Simulation summary

r2SCAN meta-GGA gives AlCaFO₄Sr₂ (space group Fmmm, orthorhombic) (remark: without LO-TO splitting) a highest zone-center phonon of 767 cm-1.
HSE06+SOC predicts that positive charge carriers (holes) in BaHfN₂ (space group P4/nmm, tetragonal) has a highest power factor over relaxation time (300 K) of 22 ×10¹⁰ W/(m K² s), a highest power factor over relaxation time (600 K) of 58 ×10¹⁰ W/(m K² s) and a highest power factor over relaxation time (900 K) of 94 ×10¹⁰ W/(m K² s).
r2SCAN meta-GGA predicts that Ca₃IrO₆Sr (space group C2, monoclinic) has a rms displacement at 298 K (Ir, a) of 0.055 Å, a rms displacement at 298 K (Ir, b) of 0.060 Å, a rms displacement at 298 K (Ir, c) of 0.058 Å, a rms displacement at 298 K (O, a) of 0.083 Å, a rms displacement at 298 K (O, b) of 0.094 Å and a rms displacement at 298 K (O, c) of 0.088 Å.
r²SCAN+U+rVV10 gives CoMn₅O₁₂ (space group C2/m, monoclinic) an isochoric specific heat at 298 K of 0.578 J/(g K).
r2SCAN meta-GGA gives NdRh3B (space group Pm-3m) a mean phonon frequency (Nd) of 124 cm-1, a mean phonon frequency (Rh) of 145 cm-1 and a mean phonon frequency (B) of 519 cm-1.
r²SCAN+rVV10 gives Se₄SnSr₃ (space group Pmm2, orthorhombic) an isochoric specific heat at 298 K of 0.278 J/(g K).
r²SCAN+SOC gives conduction-band electrons in C₆H₁₂O₁₄P₂Zn (space group P-1, triclinic) a Seebeck coefficient at 600 K (doping 1e+18 per cm³) of -729 μV/K, a Seebeck coefficient at 600 K (doping 1e+19 per cm³) of -531 μV/K, a Seebeck coefficient at 600 K (doping 1e+20 per cm³) of -332 μV/K and a Seebeck coefficient at 600 K (doping 1e+21 per cm³) of -125 μV/K.
r²SCAN+rVV10 and r²SCAN predicts that AgAl₄InTe₈ (space group C2, monoclinic) (remark: signs depend on the cell's orientation) has a piezoelectric stress coefficient (e34) of -0.09 C/m² and a piezoelectric stress coefficient (e36) of -0.02 C/m².
r2SCAN meta-GGA gives Nd3RuO7 (space group Amm2) (at 300 K) a frequency below which heat is carried (50%) of 47 cm-1 and a frequency below which heat is carried (90%) of 259 cm-1.
r2SCAN meta-GGA predicts that Ti2SbP (space group P63/mmc) has a formation energy of -1.01 eV/atom.
r²SCAN+rVV10 gives AgBiO₂ (space group P2₁/m, monoclinic) (T/K = 600) a frequency below which heat is carried (50%) of 36 cm-1 and a frequency below which heat is carried (90%) of 246 cm-1.
r²SCAN+SOC predicts that conduction-band electrons in Ba₃Cl₂In₂O₅ (space group I4/mmm, tetragonal) has a Seebeck coefficient at 600 K (doping 1e+18 per cm³) of -460 μV/K, a Seebeck coefficient at 600 K (doping 1e+19 per cm³) of -267 μV/K and a Seebeck coefficient at 600 K (doping 1e+20 per cm³) of -102 μV/K.
r²SCAN+U and HSE06 gives CrSn(SO4)2 (space group C2/m) (remark: has imaginary modes) an electronic permittivity of 3.10, a refractive index of 1.76, a birefringence of 0.027, a reflectance below the gap of 0.076, an electronic polarisability of 15.9 Å³ per formula unit and a highest polar longitudinal frequency of 1285 cm-1.
HSE06+SOC gives conduction-band electrons in Cs₃IO₅ (space group Cmcm, orthorhombic) a highest power factor over relaxation time (300 K) of 3.0 ×10¹⁰ W/(m K² s), a highest power factor over relaxation time (600 K) of 7.7 ×10¹⁰ W/(m K² s) and a highest power factor over relaxation time (900 K) of 13 ×10¹⁰ W/(m K² s).
r²SCAN+rVV10 predicts that Ba8Te4Se3S (space group R-3m) (at 600 K) has a median free path (heat carriers) of 16 nm, a median speed (heat carriers) of 1.6 km/s and a median lifetime (heat carriers) of 9.5 ps.
r2SCAN meta-GGA gives O₄SiSr₂ (space group Fddd, orthorhombic) a mean on site force constant (Sr) of 130 N/m, a mean on site force constant (Si) of 703 N/m and a mean on site force constant (O) of 247 N/m.